Simulation summary

[r2SCAN] Zr4RuN2 (Cmcm): zirconium 4d density of states at the Fermi energy per eV per zirconium atom = 0.57, ruthenium 4d density of states at the Fermi energy per eV per ruthenium atom = 0.47, nitrogen 2p density of states at the Fermi energy per eV per nitrogen atom = 0.092